Calculated properties

r2SCAN run on L10 martensite FeNi2Ga (remark: doubtful: it relaxed to a cell whose proportions differ from the given one's by over 8%) finished: net magnetization = 1.01 μB per atom; vs experimental value: FeNi2Ga (orthorhombic martensite): saturation moment per atom 0.792 μB (5 K)